First-principles data

At the r²SCAN level, AgZn2GaS4 (Pmn2_1, #31) shows a mean atomic volume of 20.6 Å³/atom.
According to r²SCAN, FeGaGe (Fddd, #70) has a mean atomic volume of 14.6 Å³/atom.
At the r²SCAN level, BaHfN2 (P4/nmm, #129) shows a mean atomic volume of 18.0 Å³/atom.
At the r²SCAN level, ThNiAl (P-62m) shows a mean atomic volume of 19.3 Å³/atom.